First-principles data

Formula, Symmetry, System, Functional, Remark, Result
the intermediate in the aqueous cleavage of the Si-O bond of Si(CH3)2(OH)-OSiH3 (a cluster model of a low-k organosilicate) by HO2⁻ (keeping its O-O bond), -, "3 further explicit waters, etchant at 1 mol/L, associative path; at this point: adduct", ωB97M-V/SMD//B3LYP-D4, -, Wiberg bond index of the Si–O bond to the leaving group 0.49; intrinsic atomic orbital partial charge on the central silicon atom 1.64 e; q_IAO(leaving O) -1.02 e
single adsorbed Al atom on Al(111) surface-alloyed with Ga to 25% of the top layer, -, -, r2SCAN+rVV10, not checked against measurements; the added element's arrangement is assumed, "surface migration energy by the hopping mechanism, easiest direction 0.068 eV; adatom–surface atom exchange barrier, Eex 0.464 eV"
O2 on the (101) surface of α-cristobalite SiO2 carrying 4.9 NH2 groups per nm², -, "coverage 0.61 per nm², intact", HSE06-D3//r2SCAN+rVV10, "not checked against measurements; the surface is metastable, as it has a lower form", adsorption energy (negative if bound) -0.12 eV
the gas-phase protolysis BBr2OH + H2O → BBr(OH)2 + HBr, -, -, ωB97M-V//ωB97X-D3(BJ), -, Eckart transmission coefficient for the highest-energy transition state at 100 °C 1.4; Eckart transmission coefficient for the highest-energy transition state at 200 °C 1.2; Eckart transmission coefficient for the highest-energy transition state at 300 °C 1.1; Eckart transmission coefficient for the highest-energy transition state at 400 °C 1.1
"aqueous conversion of [Zn(C7H3NO4)(H2O)4] (octahedral, singlet, ligand bound by 1 carboxyl O and 1 ring N) to [Zn(C7H3NO4)(H2O)2] (trigonal bipyramidal, singlet, ligand bound by 2 carboxyl O and 1 ring N)", -, "balanced by liquid water; ligand, in any protonation state: dipicolinate", r2SCAN-D4/SMD//B3LYP-D4 with no outer waters, not checked against measurements, standard Gibbs free energy change at 25 °C -12.4 kJ mol⁻¹
HCO adsorbed on Rh(111) precovered with 11.9 F per nm², -, 1.01 nm² cell, rev-vdW-DF2, an adsorbed state may be short-lived, Bader charge on the adsorbate (net) 0.10 e; work-function difference between the surface with and without the adsorbate -0.38 eV; largest harmonic frequency of the adsorbed species 2919 1/cm
"gallium zinc oxide (amorphous, 1 Ga per 2 Zn)", -, "O atom (bonded to 1 Ga and 2 Zn; 2.39 Å from the defect) at interstitial H (charge -1; as a hydroxyl; nearest metals Ga at 2.5 Å, Zn at 2.6 Å, Ga at 2.7 Å, Zn at 2.7 Å and Zn at 2.7 Å)", HSE06 on r2SCAN geometries, "such values missed their lab check; a learned potential made the glass; metals trap two of the electrons, and in HSE06 such forms are almost never as stable as charge +1", ¹⁷O quadrupole coupling constant (C_Q) 4.48 MHz
rock-salt magnesium oxide, -, "Cd_Mg, net spin 1 μB at charge +1 and 0 μB at charge 0", r2SCAN, one charge would lose its carrier to a band; from an extrapolated curve; such values missed their lab check, "relaxation energy in charge state +1, from the equilibrium geometry of charge state 0 0.64 eV; Huang-Rhys parameter for charge state +1, from the relaxed geometry of charge state 0 8.8"
reaction Ru(Me-amd)2(CO)2* → Ru(CH3NC(CH3)NCH2)(Me-amd)(CO)2* + H* on Al-terminated RuAl(100) precovered with 22.3 Ru per nm², -, "1.61 nm² cell, Me-amd: N,N'-dimethylacetamidinate", RPBE//rev-vdW-DF2, the search may have missed a lower arrangement of the layer; it binds differently on the clean surface, "ETS(covered) − ETS(clean), both relative to the gas phase -4.12 eV"
"indium gallium oxide (amorphous, 1 In per 1 Ga)", -, "In atom (bonded to 5 O; 3.73 Å from the defect) at an O vacancy holding two H (charge 0; as two H on metals; the missing O was bonded to 2 In and 1 Ga; nearest metals Ga at 1.7 Å, In at 2.2 Å, In at 2.2 Å, In at 3.6 Å and Ga at 3.7 Å)", r2SCAN, not checked against measurements; a learned potential made the glass; with the core hole its sign may differ, "In 1s XPS binding energy shift (initial-state approximation) referenced to the mean of all In sites in the defect-free film 0.26 eV; initial-state contribution to the In 1s binding energy shift, referenced to the same atom with no defect present 0.29 eV"
"indium gallium oxide (amorphous, 3 In per 1 Ga)", -, "O atom (neighbours Ga at 1.86 Å (which has 4 O), In at 2.14 Å (6 O), In at 2.32 Å (6 O), In at 2.39 Å (6 O)), defect-free, quenched sample 7, 1 eV broadening, energy scale calibrated to ZnO's measured peak", r2SCAN with half a core hole, not checked against measurements; a learned potential made the glass, X-ray absorption cross-section σ at O K-edge peak 1 of 2 1.34 Mb; absolute height of the 2nd of 2 peaks in the oxygen K-edge absorption spectrum 1.17 Mb
"H-saturated Si(100)-2×1 (two H per dimer, one on each Si)", -, "reaction Si-H* + Al(OiPr)3 → Si-Al(OiPr)2* + iPrOH (ligand exchange on a hydrogen-ended surface), 1.18 nm² cell", r2SCAN+rVV10, not checked against measurements; crowded by its periodic images, forward barrier from the adsorbed state 0.85 eV; TS energy relative to isolated reactants 0.06 eV; ΔE‡_rev (adsorbed products → TS) 0.80 eV
HCO* on Ir(211) with C5H5 preadsorbed at 1.6 nm⁻², -, 1.82 nm² cell, rev-vdW-DF2, -, smallest bond length between C of the adsorbate and Ir of the surface 1.94 Å; smallest bond length between O of the adsorbate and Ir of the surface 2.12 Å; intra-adsorbate C–H bond length 1.11 Å; intra-adsorbate C–O bond length 1.28 Å
bare Co(0001), -, "ordered monolayer of the phosphonic acid C12H24F3O3P (R-PO(OH)2 → RPO3H* + ½ H2, R = 12,12,12-trifluorododecyl), 3.17 molecules per nm², 1 per cell", rev-vdW-DF2, this kind of calculation missed its lab check; such changes were mostly too negative, overlayer-induced change in work function ΔW -0.24 eV
"short-circuited Pt/o-Hf0.5Zr0.5O2/Pt heterostructure (polar Pca2_1 phase, all layers (111)-oriented)", -, "6 cation planes thick, ordered alloy, fcc Pt strained to fit the film, abrupt single-domain model, polarization counted from cubic fluorite, with 1/2 O added for each outermost cation at its top interface, at the top electrode", r2SCAN+rVV10, this method missed its lab check; an electrode reconstructed; includes any change in the interface's bonding, ΔΦB for electrons (P away from electrode − P toward electrode) -0.39 eV; effective electrode screening length (λ_eff) -0.050 Å
Si vacancy with added 3 H near the interface of pseudomorphic Si0.5Ge0.5 on Si(001), -, 3.4 Å into the Si from interface 1, r2SCAN, one site in one model; one charge is only metastable; the same calculation in HSE06 missed its lab check, +1/0 CTL relative to the Si0.5Ge0.5 VBM -0.41 eV
Al0.25Ga0.75N grown pseudomorphically on GaN(0001), -, N atom (bonded to 1 Al at 1.89 Å and 3 Ga at 1.95 to 1.96 Å; 3.3 Å from the defect's centre; 4.1 Å into the Al0.25Ga0.75N from the interface at the N face (000-1) of GaN) at an N vacancy (charge 0; spin moment 1 μB; 4.1 Å into the Al0.25Ga0.75N from the interface at the N face (000-1) of GaN) in a stack, PBEsol ΔSCF on HSE06 geometries, atoms' shifts narrowly missed their lab check; one small model of the interface; the alloy is an ordered stand-in; the mean of any spin-split line; includes this model's interface dipole, N 1s BE shift (reference: mean line position inside defect-free GaN) -0.24 eV
Ti on Si's site near the interface of SiO2 on Si(001) (model 3), -, "1.6 Å into the amorphous SiO2 from interface 2, at a site bonded to 4 O", HISS, one site in one model; shallow levels aren't counted, charge state of lowest formation energy over the whole Si band gap 0.00 e
"indium gallium oxide (amorphous, 1 In per 5 Ga)", -, "O atom (bonded to 3 Ga; 3.23 Å from the defect) at an O vacancy holding one H (charge +1; as H on metal; the missing O was bonded to 1 In and 2 Ga; nearest metals Ga at 1.7 Å, In at 2.2 Å, Ga at 2.8 Å, Ga at 3.0 Å and Ga at 3.3 Å)", r2SCAN, "not checked against measurements; a learned potential made the glass; includes a lasting rearrangement of the glass; without the cell's charged background, about 0.2 eV higher per unit of positive charge; with the core hole its sign may differ", "O 1s XPS binding energy shift (initial-state approximation) referenced to the mean of all O sites in the defect-free film -0.27 eV; initial-state contribution to the O 1s binding energy shift, referenced to the same atom with no defect present -0.15 eV"
"Ge(100)-(2×1) with two H atoms per dimer, one at each end", -, "surface Ge atom (bonded to 3 Ge, and to O of the adsorbate; level with the adsorbate-free surface's top heavy atom) beside reacted atomic O (turned into OH (with H from the slab, on Ge)), coverage 0.78 per nm²", r2SCAN ΔSCF on r2SCAN+rVV10 geometries, a 3p hole stands in for the 3d one; other products may be lower, "BE(Ge 3d5/2) relative to E_vac of the surface prior to adsorption (single-line experimental calibration) 34.17 eV; ΔEB(Ge 3d5/2) relative to the substrate line 0.52 eV; Ge 3d5/2 CLS in the initial-state approximation, relative to the substrate peak 0.23 eV; final-state component of the Ge 3d5/2 CLS (referenced to the substrate line) 0.29 eV"
first intermediate (INT1) of NH3-promoted hydrolytic Si–N scission in the SiN_x model cluster Si(NH2)2F-N(SiH3)2 in water, -, "3 further explicit waters, etchant at 1 mol/L, associative path; at this point: adduct", B3LYP-D4/C-PCM, -, interatomic distance r(Si-N) for the bond to the departing group 1.763 Å; length of the new Si-O bond 1.921 Å; angle between the newly formed bond and the leaving-group bond 89 degrees
one Re atom on a free-standing InSe monolayer missing one Se atom from its upper face, -, -, rev-vdW-DF2 on r2SCAN+rVV10 geometries, the same calculation in r2SCAN+rVV10 missed its lab check, "binding energy at the most stable site, relative to the free atom (positive = bound) 5.57 eV; relative energy of the permeation transition state (reference: isolated atom) -2.92 eV; energy at the most stable site relative to an adatom on the pristine sheet -4.89 eV; relative energy of the pass-through transition state (zero: adatom on pristine sheet) -2.24 eV"
wurtzite ZnO with Cd on 8.33% of the cation sites, -, "(0001) film at 0% biaxial strain, one quasi-random Zn44Cd4O48 cell, single domain", r2SCAN+rVV10, -, clamped-ion contribution to the piezoelectric constant e33 -0.68 C/m2; e33^int 2.05 C/m2; clamped-ion elastic stiffness C33 302 GPa
"a single Hf adatom on TiN(111), with a full layer of NH in the places of the next N", -, -, r2SCAN+rVV10, an idealized termination, shortest distance to an N atom at the transition state of the lowest-barrier hop 1.90 Å; height above the topmost atom of the clean surface at the saddle point of the lowest-barrier hop 0.26 Å; Bader partial charge at the lowest-barrier hop's transition state 2.23 e; size of the adatom's Hirshfeld spin moment at the activated state of the easiest hop 0.00 Bohr magnetons
tausonite (strontium titanate), -, Re_Sr, r2SCAN with HSE06 band edges, "spin-orbit coupling matters here, and is left out; less sure for a partly filled d or f shell; an unsure finite-size correction; the host's gap is unsure", (+5/+4) transition level above the valence band 1.45 eV; (+5/+4) transition level below the conduction band 1.88 eV
TiSi2, Cmcm, "Ag on Si's site, the lowest of the inequivalent sites", r2SCAN, -, q_Bader(Ag) -0.58 e; μ(Ag) 0 Bohr magnetons; relaxation volume 5.1 Å3; shortest silver-silicon distance 2.53 Å; shortest silver-titanium distance 2.77 Å
tetragonal ordered AlSb0.5As0.5, P-4m2, "Si_Al, an ordered alloy, with the pure elements as reservoirs", rev-vdW-DF2 with HSE06 band edges, not checked against measurements, formation energy with the Fermi level at midgap 1.07 eV; q minimizing the formation energy E_f(q) at EF = Eg/2 above the VBM 1 e
4H-silicon carbide, -, "Sc on the Si site adjacent to vanadium on the Si site, 4H polytype, charge -1, spin 1/2, on the quasi-cubic site of Si and the quasi-cubic site of Si, about C1 symmetry, nucleus: Si with 4 C at 1.83 to 1.90 Å, 3.15 Å from the atom with the most spin", HSE06, -, Voronoi spin population of the atom 0.006 electrons; local s-channel spin population (PAW-sphere projection) 0.003 electrons; l = 1 component of the spin population in the atom's PAW sphere 0.003 electrons; d-orbital spin population in the atom's PAW sphere -0.001 electrons
InGaZnO4 in the amorphous state, -, nearest metal to an H on metal at interstitial H (charge -1), LAK ΔSCF on r2SCAN geometries, not checked against measurements; a learned potential made the glass; some sites aren't minima in HSE06; some sites include a lasting rearrangement of the glass; most sites probably have a lower form, "Ga 2p binding energy shift scatter (1σ, 18 sites where the selected atom is Ga) 0.24 eV"
orthorhombic Rh3Li, Imm2, -, PBEsol, not checked against measurements, "a-axis ρ₀λ figure of merit in the constant-mean-free-path approximation 4.72 ×10⁻¹⁶ Ω m²; resistivity–mean free path product for transport along b, constant-λ approximation 9.32 ×10⁻¹⁶ Ω m²; (ρ₀λ)_c, constant mean free path 7.05 ×10⁻¹⁶ Ω m²; ρλ averaged over directions at constant λ 6.51 ×10⁻¹⁶ Ω m²"
second transition state in the aqueous cleavage of the Si-Si bond of Si(OH)3-SiH2PH2 (a cluster model of phosphorus-doped silicon) by HF2⁻, -, "3 further explicit waters, etchant at 1 mol/L, associative path; at this point: Si-Si breaks", ωB97M-V/SMD//B3LYP-D4, -, Wiberg bond index of the Si–Si bond to the leaving group 0.26; intrinsic atomic orbital partial charge on the central silicon atom 1.89 e; q_IAO(leaving Si) -0.17 e
gas-phase reaction Ru(cod)(CO)2 + CH4 → RuH(CH3)(cod)(CO)2, -, "cod: 1,5-cyclooctadiene", ωB97X-D3(BJ), -, "C–H distance in the product (broken bond) 2.45 Å; C-H Mayer BO (cleaved bond, product) 0.02; distance between the newly bonded Ru and C atoms in the product 2.14 Å; Mayer's bond order for the new ruthenium-carbon bond in the reaction product 0.94; distance between the newly bonded Ru and H atoms in the product 1.62 Å; Mayer's bond order for the new ruthenium-hydrogen bond in the reaction product 0.77"